Calculated properties

crystal; symmetry; case; theory; remark; substitution energy E_sub [eV]
cubic TiRuRhAl; F-43m, #216; Ga_Al center, site fraction 1/8; DFT-PBEsol; -; 0.5
Li2ZnSnSe4; Pc; Na substituting for Li (site 1 of 2), 1 in 8; vdW-DF; doubtful: it includes the strain energy of another functional's geometry; 0.3
tetragonal Ga3AlP4; I-42m, #121; Sn_P center, site fraction 1/16; revTPSS; doubtful: it includes the strain energy of another functional's geometry; 2.2
monoclinic AgNCO; P2_1/m, #11; Sn_N center, site fraction 1/8; DFT (LDA); doubtful: it includes the strain energy of another functional's geometry; 3.2
α-TeO2; P41212; Mn substituting for Te, 1 in 16; r2SCAN+rVV10; doubtful: it includes the strain energy of another functional's geometry; -1.1
Ga7AlP4As4; P3m1; Si substituting for As (site 4 of 4), 1 in 12; SevenNet-l3i5+D3(BJ) (machine-learned potential); -; 1.2
LiCu2TaSe4; P-42m; W substituting for Ta, 1 in 4; DFT (LDA); doubtful: it includes the strain energy of another functional's geometry; 2.4
hexagonal TaFeGe; P6_3mc, #186; Mo_Ta center, site fraction 1/12; SOGGA; doubtful: it includes the strain energy of another functional's geometry; 0.7
trigonal Nb6SnSe8; P-3, #147; Br_Se center (6-fold site), site fraction 1/16; DFT-HSE06; doubtful: it includes the strain energy of another functional's geometry; 1.4
hexagonal Hf5Si3; P6_3/mcm, #193; W_Si center, site fraction 1/12; r2SCAN+SOC; doubtful: it includes the strain energy of another functional's geometry; 3.3
trigonal In6PAs4Sb; P3m1, #156; Mg_In center (site 4 of 6), site fraction 1/18; DFT-PBEsol; -; -0.1
monoclinic Mg2ScCu; C2/m, #12; Cd_Mg center (12-fold site), site fraction 1/16; DFT (LDA); doubtful: it includes the strain energy of another functional's geometry; -0.5
Bi2Te3-type In2Te3; R-3m, #166; Sn_In center, site fraction 1/14; HSE06+D3(BJ); -; 0.1
tetragonal AgGa2Se4; I-4, #82; Cd_Ga center (site 2 of 2), site fraction 1/10; TM; doubtful: it includes the strain energy of another functional's geometry; 1.1
tetragonal VSiTe; P4/nmm, #129; I_Te center, site fraction 1/8; optB88-vdW; doubtful: it includes the strain energy of another functional's geometry; 0.0
orthorhombic Pd5Al3; Pbam, #55; Ni_Al center (8-fold site), site fraction 1/12; r2SCAN+rVV10; -; 1.7
tetragonal YZrBi; I4/mmm, #139; Sb_Bi center, site fraction 1/10; r2SCAN+rVV10; -; -0.8
Hf3Te2; I4/mmm; Sc substituting for Hf (10-fold site), 1 in 15; SevenNet-l3i5 (machine-learned potential); doubtful: it includes the strain energy of another functional's geometry; 0.1
monoclinic TaWSi4; C2/m, #12; Sb_Si center (next to 5 Si, 4 Ta and 1 W), site fraction 1/24; DFT-PBEsol; -; 1.7
β-InSe; P6_3/mmc, #194; Au_In center, site fraction 1/16; rVV10; doubtful; 1.6
tetragonal Ta2NbSi2; P4/mbm, #127; Sc_Nb center, site fraction 1/6; DFT-r2SCAN; -; -0.3
breyite (CaSiO3); -; Na_Ca center (site 3 of 3), site fraction 1/6; SOGGA; -; 5.0
vysotskite (PdS); P4_2/m, #84; Al_Pd center (site 3 of 3), site fraction 1/16; vdW-DF; doubtful: it includes the strain energy of another functional's geometry; -1.4
monoclinic Mg2Zr3O8; C2/m, #12; substitutional vanadium impurity at the zirconium site (site 2 of 2), site fraction 1/6; DFT-PBEsol; -; 3.4